Calculated properties

Compound; Symmetry; System; experimental value; Theory; Remark; E_vac − E_CBM [eV]
3R-MoS2; R3m; sheet, 1 layer; MoS2 (P63/mmc): electron affinity = 4 eV; HSE06@PBE; doubtful: the step to a band edge, which was taken from another method's bands, may not hold here; 3.7
Cd₂SnO₄; -; thin film exposing the (010) face, thickness ~10 Å, Ge replacing the outermost Cd atoms; -; HSE06@PBE; -; 4.5
GaAlSb2; Pmc21; (010) surface, 7.5 Å film; -; DFT-r2SCAN; -; 4.0
SnPb₃S₂Se₂; -; two-dimensional (2D) nanosheet; -; WC; doubtful; 3.2
TlGaSeTe; P3m1, trigonal; two-dimensional (2D) nanosheet, 1 monolayer; -; PBE+D3(BJ); doubtful; 3.9
InGaSbAs(112̄0); R3m, rhombohedral; 10.8 Å slab; -; DFT (LDA); -; 4.4
W₂MoS₆; Cm, monoclinic; two-dimensional (2D) nanosheet, thickness of 3 layers; -; PBE+D3(BJ); doubtful; 4.0
Sc₃InN₄(110); P4/mmm, tetragonal; 9.1 Å slab; -; DFT (LDA); -; 3.1
MgHgZnS₃(112̄0); P3m1, trigonal; 6.0 Å slab; -; DFT-PBEsol; -; 4.0
CdZn₂O₃(010); Imm2, orthorhombic; 5.0 Å slab; -; DFT-PBEsol; -; 4.9
tetragonal SnO; -; two-dimensional (2D) nanosheet, thickness of 2 layers; SnO (P4/nmm): electron affinity = 3.8 eV (printed film about 4 nm thick, UPS); DFT (LDA); -; 3.7
Ga₅P₃As₂(100); I4̄m2, tetragonal; 5.9 Å slab; -; DFT-r2SCAN; -; 4.8